We ran HSE06 + Boltzmann transport with a constant relaxation time on tetragonal hafnium telluride Hf3Te2 in I4/mmm, #139 (r2SCAN lattice parameters and atomic positions) (remark: the same calculation in r2SCAN missed its lab check on Hall coefficients for a constant mean free path; without dispersion, so weakly bound layers or chains may lie too far apart; so anisotropic that a polycrystal's value can lie far from the mean) and found that its normal Hall coefficient at 295 K (low field along a, negative for n-type conduction) is 8.25 ×10⁻¹⁰ m³/C, its R_H (ordinary, B → 0, B ∥ c, T = 295 K, negative if electron-like) is -2.98 ×10⁻¹⁰ m³/C and its direction-averaged ordinary low-field Hall coefficient R_H at 295 K (negative for electrons) is 4.51 ×10⁻¹⁰ m³/C.

When Co on the Zn site in zinc oxide ZnO (charge state +1, S = 2, approximately Cs symmetry) is calculated with DD-PBE0 on HSE06 geometries, the N↑ − N↓ summed over all Co atoms is 3.13 electrons, the N↑ − N↓ summed over all O atoms is 0.82 electrons and the N↑ − N↓ summed over all Zn atoms is 0.06 electrons.

When the cyclo[CH2CH2CH2CHCH2CH2CHCH] ring adsorbed on Si-terminated IrSi(011) (b < a < c setting) is calculated with RPBE//rev-vdW-DF2 (remark: the same calculation in rev-vdW-DF2 missed its lab check), the ΔE_f [CH4(g)/H2(g) reference] is 8.41 eV.

When the vacancy-Mg pair (V_N–Mg_Si) in beta-Si3N4 (charge +1, Cs symmetry, local vibrational mode: the 2nd highest of 2, mostly of atoms other than the defect's Mg) is calculated with HSE06 at r²SCAN's lattice (remark: may lie within the host's longitudinal optical band), the harmonic frequency is 1192 cm⁻¹.

When a free-standing (112) slab of tetragonal (P42/nmc) HfO2 with 8 cation layers (indices based on a 3.6 × 3.6 × 5.2 Å unit cell, F substituted for 2 O per 36 Å² on each face, 2 F per O removed) is calculated with r²SCAN+rVV10 (remark: not checked against measurements; it may have no barrier to the lower form; only metastable), the surface stress along the 5.04 Å cell edge (tensile positive) is -1.26 N/m, the in-plane surface stress normal to the 5.04 Å lattice vector (positive = tensile) is -0.55 N/m and the magnitude of the shear component of the surface stress along the 5.04 Å axis is 0.26 N/m.

When an ordered alloy with Ga substituting for 1 of 8 In atoms in indium phosphide InP in F-43m, #216 (cell formula In7GaP8, SG F-43m, charge 0, shear plane (111), shear direction [11-2], other σ_ij = 0) is calculated with r2SCAN meta-GGA, the length of the most stretched In–P bond at 38.5% shear strain is 2.702 Å and the length of the most stretched In–P bond at 42% shear strain is 2.728 Å.

When an isolated TiO2(101) slab of 4 cation layers cleaved from bulk anatase (I41/amd) (2×1 slab, coverage of 4 H2O per 39 Å² on each face) is calculated with LDA on r²SCAN+rVV10 geometries (remark: the same calculation in r2SCAN+rVV10 missed its lab check), the surface energy σ (mean of both faces, relative to the crystal and free H2O at 0 K) is -1.21 J m⁻² and the ΔE per adsorbed H2O with respect to the clean film (negative when adsorption is favored) is -1.201 eV.

We ran rev-vdW-DF2 on the surface reaction MoCl5_ads → MoCl4_ads + Cl_ads on Mo(110) with 23.2 × 10¹⁴ cm⁻² of preadsorbed B (lateral cell area: 1.12 nm²) (remark: this method missed its lab check on clean surfaces' barriers; the saddle is mainly another motion than the bond's breaking; further bonds break past the saddle) and found that its E_TS − E_IS, with the adsorbed reactant as initial state is 0.21 eV and its saddle-point energy with respect to the gaseous reactant is -1.10 eV.

When hydrolysis of the Sc–O bond in the Sc2O3 cluster model Sc(OH)2(H2O)-OSc(OH)2(H2O) by H2O in aqueous solution (hydrolysis pathway, in pure water, 3 extra water molecules treated explicitly) is calculated with LC-ωPBE-D3(BJ)/SMD//B3LYP-D4 (remark: this method missed its lab check; the change with temperature is unreliable; the metal has fewer neighbors than in many solids, so may react far more easily than its film; the metal may hold too few waters; ωB97M-V's barriers on metals are below measured ones; forms with a further bridge, which can be much lower, were left out), the log10 of the Eyring rate constant per bond (s⁻¹) in pure water at 80 °C is 6.7 and the log10 of the Eyring rate constant per bond (s⁻¹) in pure water at 160 °C is 7.7.

When a substitutional N impurity in cubic C in Fd-3m, #227 (neutral charge state with 1 unpaired electron) is calculated with HSE06 hybrid DFT (remark: from a small supercell, whose images affect the defect strongly), the on-site force constant of N along the softest direction is 30.2 eV/Å², the intermediate principal on-site spring constant k_mid of nitrogen is 49.9 eV/Å² and the maximum principal value of the onsite force-constant tensor Φ_ii of the nitrogen atom is 49.9 eV/Å².

We ran r²SCAN+rVV10//rev-vdW-DF2 on *Al(CH3)3Cl + *NiCl → *Al(CH3)2Cl + *Ni(CH3)Cl on the mixed Al/Ni-terminated NiAl(110) surface (remark: the same calculation in rev-vdW-DF2 missed its lab check; the path may rise further; only an estimate, as no saddle converged) and found that its E_a relative to separately adsorbed reactants is 0.36 eV.

When Y on the C site in 3C-SiC is calculated with HSE06 hybrid DFT, the r_min(Y–C), charge state q = +1 is 2.45 Å, the displacement of Y from the lattice site in charge state +1 is 0.90 Å, the r_min(Y–Si), charge state q = 0 is 2.45 Å and the displacement of Y from the lattice site in charge state 0 is 0.96 Å.

We ran ωB97M-V/C-PCM//B3LYP-D4 on H3PO4-mediated Mo–O bond scission in the MoO3 model cluster MoO2(OH)-OMoO2OH in water (3 additional explicit H₂O, etchant at 1 mol L⁻¹, path starting with binding of the new group at the metal center) (remark: this method missed its lab check; the metal has fewer neighbors than in many solids, so may react far more easily than its film; the metal may hold too few waters; ωB97M-V's barriers on metals are below measured ones; forms with a further bridge, which can be much lower, were left out) and found that its largest free energy barrier at 25 °C measured from the reactants or any preceding minimum is 27.2 kJ/mol and its log10 k (Eyring, per bond, k in s⁻¹, 25 °C, 1 M etchant) is 8.0.

We ran r²SCAN ΔSCF on r²SCAN+rVV10 geometries on a C atom (in C4H13N2Sn; bonded to 3 H and N; one of 4 alike) of the adsorbed product of the step O-Sn(NMe2)3* → O-SnH(NMe2)2* + MeN=CH2 (earlier: Sn(NMe2)4 binds at O-H and loses NMe2 as HNMe2) on α-cristobalite SiO2(101) slab with single (Q3) silanols at a coverage of 4.9 nm⁻² (adsorbate coverage of 0.61 per nm²) (remark: its lab check passed, but had no case like this; the product may have lower forms) and found that its C 1s XPS peak position on a binding-energy scale zeroed at the adsorbate-free surface's vacuum level and calibrated with one measured line is 291.61 eV.

When the reaction RuCpEt(CO)2 → Ru(C5H5)(CO)2* + Et* (RuCpEt(CO)2 = dicarbonyl(cyclopentadienyl)(ethyl)ruthenium) on bare TiSi2 (C54) (001) (slab cell with a surface area of 1.57 nm²) is calculated with rev-vdW-DF2//r²SCAN+rVV10 (remark: not checked against measurements; other bonds change too; the slab has a lower form), the energy of the adsorbed products relative to the separated reactants, with surface annealing is -3.15 eV.

When the gas-phase dissociation Ni(EtCp)F → Ni(EtCp) + F is calculated with PBE0-D3(BJ)//ωB97X-D3(BJ) (remark: not checked against measurements), the energy required to break the bond at T = 0 K is 5.23 eV.

When an O vacancy with added NH near the a-HfO2/a-In2O3 interface (2.4 Å into the a-In2O3 from interface 1) is calculated with HSE06 hybrid DFT (remark: one site in one model; the glass itself may hold the carrier; the passivant doesn't stay bonded at the defect; includes a wider rearrangement of the stack; its depth differs with its charge; this method missed its lab check), the (+4/+3) charge transition level above the a-In2O3 VBM is 1.39 eV, the (+3/+2) charge transition level above the a-In2O3 VBM is 1.74 eV and the (+2/0) charge transition level above the a-In2O3 VBM is 1.80 eV.

We ran r²SCAN+rVV10 on the reaction Hf(NMe2)4 → C8H23HfN4* + H* (by C-H scission; Hf(NMe2)4 = tetrakis(dimethylamido)hafnium) at a full inhibitor layer of hexafluoroacetylacetone (enol) (bound by Hhfac → C5HO2F6* + ½ H2; 2.0 per nm²) on clean (110) surface of tungsten (slab cell with a surface area of 1.48 nm²) (remark: the inhibitors move aside, over an unknown barrier) and found that its atoms-in-molecules (AIM) charge of the reacting W atom at the transition state is 0.17 e, its atoms-in-molecules (AIM) charge of the reacting C atom at the transition state is 0.55 e and its atoms-in-molecules (AIM) charge of the reacting H atom at the transition state is -0.25 e.

When an O vacancy near the interface of amorphous Al2O3 on amorphous InGaZn4O7 (0.2 Å into the amorphous InGaZn4O7 from interface 2, at a site bonded to 1 Al + 1 In + 1 Zn) is calculated with HSE06 hybrid DFT (remark: one site in one model; a metastable level; the glass itself may hold the carrier; this method missed its lab check), the (+1/0) charge transition level above the a-InGaZn4O7 VBM is 2.09 eV, the trap depth below the conduction band of amorphous InGaZn4O7, +1/0 transition is 0.38 eV, the (+1/0) charge transition level above the a-Al2O3 VBM is 2.20 eV and the trap depth below the conduction band of amorphous Al2O3, +1/0 transition is 3.24 eV.

We ran RPBE//rev-vdW-DF2 on the surface reaction TaNCl2(ads) + H(ads) → TaNCl(ads) + HCl(ads) on N-terminated ε-TaN(10-11) (remark: only an estimate, as no saddle converged; a reactant or product has no intact minimum) and found that its E_a relative to separately adsorbed reactants is 4.09 eV.

We ran PBE0-D3(BJ)//ωB97X-D3(BJ) on the gas-phase abstraction Mo(PhEt)2 + H → Mo(cyclo[C(CHCH3)CHCHCHCHCH])(PhEt) + H2 (PhEt: ethylbenzene) (remark: the same calculation in ωB97M-V missed its lab check on transition metals' reaction enthalpies) and found that its molar reaction enthalpy Δ_rH at T = 298 K is -62.9 kJ/mol.

When co-substituted orthorhombic Hf0.5Zr0.5O2 (space group Pbcn, No. 60) with 6.25% Sc occupancy of the cation sites and 3.12% F occupancy of the anion sites (no applied stress, one SQS realization with cell contents Hf15Zr15Sc2O62F2) is calculated with GGA-PBEsol (remark: not checked against measurements), the calculated energy gap (counting any defect levels) is 4.52 eV.

We ran HSE06 on r²SCAN geometries on an In atom (with a share of the trapped electrons; neighbours O at 2.10, 2.26, 2.31, 2.42 and 2.53 Å; nearest metal Zn at 2.70 Å; 2.94 Å from the defect) at interstitial H (charge -1; as a hydroxyl; nearest metals Zn at 2.5 Å, In at 2.9 Å, Ga at 3.3 Å, Ga at 3.4 Å and Zn at 3.6 Å) in a-InGaZnO4 at a low density of 4.75 g/cm³ (remark: such values missed their lab check, which had only other elements; a learned potential made the glass; it may ionize in a larger cell; metals trap two of the electrons, and in HSE06 such forms are almost never as stable as charge +1) and found that its QCC C_Q for In-115 is -365 MHz and its asymmetry parameter of the nuclear quadrupole interaction is 0.59.

When a Si dangling bond (backed by three Si, a centre of the Pb family) near the interface of Si4O5N2 on Si(001) (0.9 Å into the Si from interface 1, total charge 0, reaction: Si-H + HF → Si-F + H2) is calculated with r2SCAN meta-GGA (remark: one path at one site in one model; not checked against measurements), the E(TS) w.r.t. isolated passivated site (q = 0) + gas-phase HF is 1.83 eV, the product-state energy referenced to the isolated neutral passivated defect and gaseous HF is -0.12 eV and the reaction energy for infinitely separated reactants and products is -0.74 eV.